Within transition-state theory on HSE06//r2SCAN+rVV10 with r2SCAN+rVV10's prefactor, a single Sb adatom on bare InP(110) (remark: the same calculation in r2SCAN+rVV10 missed its lab check on barriers) is found to have a hopping rate per path in the second easiest direction at 25 °C of 7.2e-05 s⁻¹, a hopping rate per path in the second easiest direction at 100 °C of 0.16 s⁻¹, a hopping rate per path in the second easiest direction at 250 °C of 1000 s⁻¹ and a hopping rate per path in the second easiest direction at 400 °C of 130000 s⁻¹.
A pair made of a boron-on-magnesium substitution and an oxygen vacancy defect in magnesium oxide (MgO) (space group Fm-3m, no. 225) (charge 0, spin 1/2, about Cs symmetry, nucleus: O with 5 Mg at 1.98 to 2.06 Å, 2.75 Å from the atom with the most spin) was studied in HSE06, where its isotropic part of the ¹⁷O hyperfine tensor equals -15.7 MHz, its anisotropic part b of the ¹⁷O hyperfine interaction (A∥ = a_iso + 2b) equals -2.37 MHz, its quadrupolar coupling constant χ of oxygen-17 equals 1.26 MHz, its EFG asymmetry parameter η equals 0.15, its net spin within the atom's Voronoi cell equals 0.020 electrons and its N_s↑ − N_s↓ in the atom's PAW sphere equals 0.002 electrons.
An O atom (bonded to 4 In; 3.36 Å from the defect) at an O vacancy holding two H (charge +2; as one H on metal and a hydroxyl; the missing O was bonded to 2 In and 2 Zn; nearest metals Zn at 1.9 Å, In at 2.1 Å, Zn at 2.6 Å, In at 3.0 Å and In at 3.6 Å) in amorphous indium zinc oxide with an atomic In:Zn ratio of 1:1 was studied in r²SCAN (remark: not checked against measurements; a learned potential made the glass; without the cell's charged background, about 0.2 eV higher per unit of positive charge; with the core hole its sign may differ), where its initial-state contribution to the O 1s binding energy shift from the average over O atoms in the defect-free film equals 0.07 eV and its initial-state ΔBE(O 1s) vs. the same atom without the defect equals -0.01 eV.
Within r2SCAN ΔSCF, a pair made of a fluorine-on-oxygen substitution and a silicon vacancy defect in zircon-type hafnium silicate (charge -3, atom: O with 2 Hf at 1.92 to 1.97 Å, 1.8 Å from the defect) (remark: such values missed their lab check) is found to have an O 1s XPS chemical shift relative to the defect-free host of -3.17 eV, an initial-state term of ΔE_B(O 1s) (defective minus perfect crystal) of -2.59 eV and a core-hole screening component of the oxygen 1s XPS chemical shift vs. the defect-free crystal of -0.58 eV.
Ir on Sn's site in rutile SnO2 (space group P42/mnm) (charge +1, spin 1, about D2h symmetry, nucleus: Sn with 6 O at 2.05 to 2.09 Å, 3.21 Å from the atom with the most spin, mean of 2 alike) was studied in DD-PBE0 on HSE06 geometries (remark: the isotropic part lacks core polarization), where its isotropic component of the tin-119 hyperfine tensor equals 61.4 MHz and its anisotropic ¹¹⁹Sn hyperfine coupling constant b (A∥ = a + 2b) equals 0.73 MHz.
Within r²SCAN, an O atom (neighbours Ga at 1.83 Å (which has 4 O), Ga at 1.87 Å (5 O), Ga at 1.93 Å (5 O); 2.48 Å from the defect) at an O vacancy holding two H (charge 0; as two H on metals; the missing O was bonded to 3 Ga; nearest metals Ga at 1.9 Å, Ga at 2.1 Å, Ga at 2.6 Å, Ga at 3.0 Å and Ga at 3.4 Å) in amorphous gallium zinc oxide with an atomic Ga:Zn ratio of 5:1 (remark: not checked against measurements; a learned potential made the glass; with the core hole its sign may differ) is found to have an initial-state contribution to the O 1s binding energy shift from the average over O atoms in the defect-free film of -0.10 eV and an initial-state ΔBE(O 1s) vs. the same atom without the defect of 0.35 eV.
The etch step (*O)2Si(OH)2 + HF(g) → (*O)SiF(OH)2 + *OH (HF breaking the Si-O back bond, with a neighbouring group of the surface as the proton's relay) on a-SiO₂ with 4.1 OH/nm² (at one SiO₄ unit with initial-state Si–O distances of 1.60, 1.63, 1.64 and 1.64 Å, lateral cell area 1.45 nm²) was studied in ωB97M-V//r2SCAN+rVV10 (remark: r2SCAN+rVV10 missed its lab check on barriers; one patch of a glass that a learned potential made; one site of one small amorphous model; the surface is metastable, as it has a lower form), where its E_a from the adsorbed state equals 2.16 eV.
Within HSE06 on r2SCAN+rVV10 geometries, monoclinic HfO₂, space group P21/c, with Sr on 3.12% and W on 3.12% of cation sites (zero external stress, random alloy modelled by one Hf₃₀SrWO₆₄ SQS) (remark: not checked against measurements) is found to have a highest occupied energy level vs. that of the polar Pca2_1 polymorph, aligned on the anions of -0.02 eV and a conduction band edge relative to that of the polar Pca21 phase, with levels aligned at the anions of -0.14 eV.
Within PBEsol at r2SCAN's lattice, a pair made of aluminum on a lattice site and oxygen on a lattice site in diamond (carbon) (Cs-symmetric defect, net charge 0) is found to have an average distance between the defect O atom and 2 neighboring C atoms of 1.458 Å.
Within PBEsol, the band of the bend of SiH bonded to two Ge and Si (2 modes per cell) at the reacting site before the step Si-H* + MoO2Cl2 → Si-MoO2Cl* + HCl on Si₀.₅Ge₀.₅(100)-(2×1):H (one H bonded to each dimer atom) (supercell cross-section 1.2 nm²) (remark: not checked against measurements; one random arrangement of the alloy) is found to have an infrared intensity per cell for polarization perpendicular to the surface of 0.2 km/mol.
CH₃OH* dissociation to CH₂OH* + H* on CH₂CHCH₂/Ir(211) with 1.8 CH₂CHCH₂ species/nm² (cell cross-section 1.09 nm^2) was studied in rev-vdW-DF2 (remark: this method missed its lab check on clean surfaces' barriers), where its transition-state energy relative to the adsorbed reactant equals 0.51 eV, its reverse reaction barrier with respect to separately adsorbed products equals 1.29 eV and its ΔΔE_TS (covered − clean, each vs. gas phase) equals 0.22 eV.
the transition state of the first step in aqueous-phase Ge-O cleavage of the GeO₂ model compound Ge(OGeH₃)₂(OH)-OGeH₃ by HF plus H₃O⁺ (3 further explicit waters, etchant at 1 mol/L, its parts already together, associative path; at this point: Ge-F forms and 2 H transfers) was studied in B3LYP-D4/C-PCM, where its Ge-O bond distance (bond to the leaving group) equals 1.856 Å, its magnitude of the imaginary frequency ν‡ equals 81 cm-1, its d(Ge–F) of the forming bond equals 2.515 Å and its entering group–reaction centre–leaving group angle equals 173 degrees.
The ligand transfer F* + B(OCH3)3 → OCH3* + BF(OCH3)2, which hands OCH3 to a top Ga atom (originally bonded to 3 F and 2 O) on fluorinated β-Ga₂O₃ (010) surface with an F coverage of 11.6 nm⁻² (1.37 nm^2 surface supercell) was studied in r2SCAN+rVV10 (remark: not checked against measurements; the surface is metastable, as it has a lower form), where its E_ads before reaction (negative = bound) equals -2.07 eV, its ΔE_rxn (separated reactants → separated products) equals -0.14 eV, its energy change from the separated reactants to the products as adsorbed, desorption not included equals -0.56 eV, its energy change on desorption of the gaseous product equals 0.42 eV and its E_rxn for the most stable form of the surface found, isolated reactants to isolated products equals -0.34 eV.
Within LAK, D1a WNi₄ (remark: not checked against measurements) is found to have a specific Sharvin conductance, (001) plane of 0.755 ×10¹⁵ S/m², a specific Sharvin conductance, (100) plane of 0.524 ×10¹⁵ S/m², a specific Sharvin conductance, (110) plane of 0.525 ×10¹⁵ S/m², a specific Sharvin conductance, (101) plane of 0.696 ×10¹⁵ S/m², a specific Sharvin conductance, (111) plane of 0.670 ×10¹⁵ S/m² and a ⟨G/A⟩ in the ballistic limit, averaged over all plane normals of 0.606 ×10¹⁵ S/m².
An In atom (with a share of the trapped electrons; neighbours O at 2.09, 2.13 and 2.20 Å; nearest metal In at 2.93 Å; 4.35 Å from the defect) at an O vacancy holding one H (charge -1; as H on metal; the missing O was bonded to 2 In and 1 Ga; nearest metals Ga at 1.9 Å, In at 2.3 Å, In at 2.3 Å, In at 3.3 Å and In at 3.5 Å) in In-Ga-Zn oxide (amorphous, 3:2:1 metal atomic ratio) was studied in r²SCAN (remark: such values missed their lab check, which had only other elements; a learned potential made the glass; it may ionize in a larger cell; metals trap two of the electrons, and in HSE06 such forms are almost never as stable as charge +1), where its ¹¹⁵In C_Q equals -347 MHz and its EFG asymmetry parameter η equals 0.49.
Cl elimination from adsorbed cyclo[CH(SiCl₂)CHCHCHCH] to cyclo[CH(SiCl)CHCHCHCH]* and Cl* on the C54-TiSi₂(131) surface terminated by both Si and Ti (axes a < b < c) was studied in rev-vdW-DF2 (remark: the saddle has no imaginary mode on a rigid slab; the barrier may be too low, as DFT didn't follow the whole path), where its Si-Cl bond length in the transition state (breaking bond) equals 3.51 Å, its q_Bader(ads) at the TS equals -1.70 e and its ZPE(TS) − ZPE(reactant state) equals -0.02 eV.
An O atom (bonded to 4 In; 3.31 Å from the defect) at an O vacancy (charge 0; the missing O was bonded to 3 In and 1 Ga; nearest metals Ga at 1.7 Å, In at 1.9 Å, In at 2.4 Å, In at 2.9 Å and In at 3.5 Å) in In-Ga-Zn oxide (amorphous, 10:1:1 metal atomic ratio) was studied in r²SCAN (remark: such values missed their lab check; a learned potential made the glass), where its ¹⁷O quadrupole coupling constant (C_Q) equals 3.56 MHz and its EFG asymmetry parameter η equals 0.32.
The metal atom (of those within 4 Å) whose 1s level changes most at interstitial H (charge +1) in In-Ga-Zn oxide (amorphous, 2:1:1 metal atomic ratio) was studied in LAK ΔSCF on r2SCAN geometries (remark: not checked against measurements; a learned potential made the glass; without the cell's charged background, about 0.2 eV higher per unit of positive charge; some sites include a lasting rearrangement of the glass), where its mean Ga 2p core-level binding-energy shift over 7 Ga sites (relative to the Ga mean in the defect-free film) equals 0.29 eV, its Ga 2p binding energy minus its mean value in the defect-free film (minimum over 7 Ga sites) equals -0.05 eV, its highest gallium 2p binding-energy shift among the 7 sites occupied by gallium, with that element's mean in the defect-free film taken as zero equals 0.84 eV, its mean In 3d core-level binding-energy shift over 19 In sites (relative to the In mean in the defect-free film) equals 0.21 eV, its In 3d binding energy minus its mean value in the defect-free film (minimum over 19 In sites) equals -0.17 eV and its highest indium 3d binding-energy shift among the 19 sites occupied by indium, with that element's mean in the defect-free film taken as zero equals 0.69 eV.
Within rev-vdW-DF2, the reaction CH3CNC(CH2)CH2* → CH3CNC(CH)CH2* + H* on Al/Cu-terminated θ-CuAl2(101) (remark: the surface itself rearranges) is found to have a C-H bond length in the transition state (breaking bond) of 1.64 Å, a magnitude of the TS imaginary frequency with the slab atoms held fixed of 1063 cm-1, a q_Bader(ads) at the TS of -1.62 e and a ZPE(TS) − ZPE(reactant state) of -0.14 eV.
Within HSE06-D3//r2SCAN+rVV10, Zr(NMe2)4 adsorbed on fluorinated anatase TiO2(101), with 5.2 terminal F and 5.2 bridging F per nm² (coverage 0.86 per nm², reacted: ZrC8H24N4F (with F from the surface, on F and Ti)) (remark: not checked against measurements; other products may be lower) is found to have an adsorption energy of the reacted state relative to the gas-phase molecule (negative if exothermic) of -1.83 eV.
Within HSE06 on r2SCAN geometries, an O atom (neighbours Zn at 1.90 Å (which has 4 O), Zn at 1.91 Å (4 O), Zn at 1.92 Å (4 O); 2.16 Å from the defect) at an O vacancy (charge 0; the missing O was bonded to 2 In and 2 Zn; nearest metals Zn at 2.1 Å, Zn at 2.2 Å, In at 2.3 Å, In at 2.6 Å and Zn at 3.3 Å) in amorphous indium zinc oxide with an atomic In:Zn ratio of 1:2 (remark: such values missed their lab check; a learned potential made the glass) is found to have a ¹⁷O quadrupole coupling constant (C_Q) of 4.81 MHz and an EFG asymmetry parameter η of 0.21.
Within LDA, Sr-deficient SrZrO₃ perovskite (1 Sr vacancy and 2 H on interstitial sites per 8 f.u.) (Pm-symmetry configuration, lowest in energy of those found, stress σ = 0, pseudocubic directions with c ≥ b ≥ a) (remark: the same calculation in PBEsol on the r2SCAN+rVV10 structure missed its lab check) is found to have a high-frequency dielectric constant along a of 4.59, a high-frequency dielectric constant along b of 4.59 and an electronic (ion-clamped) permittivity along c of 4.39.
Within r²SCAN, an O atom (bonded to 2 In and 2 Zn; 2.99 Å from the defect) at an O vacancy (charge 0; the missing O was bonded to 4 In; nearest metals In at 1.8 Å, In at 1.9 Å, In at 1.9 Å, In at 3.6 Å and In at 3.7 Å) in amorphous In-Ga-Zn oxide (In:Ga:Zn = 5:1:3) (remark: such values missed their lab check; a learned potential made the glass) is found to have a ¹⁷O quadrupole coupling constant (C_Q) of 2.33 MHz and an EFG asymmetry parameter η of 0.38.
a Si vacancy with added 3 H near the interface of SiO2 on Si(001) (model 2) (2.7 Å into the Si from interface 1) was studied in HISS (remark: one site in one model; includes a wider rearrangement of the stack; the same calculation in HSE06 missed its lab check), where its thermodynamic charge-state transition energy (+1/0) from the top of the silicon valence band equals 0.43 eV.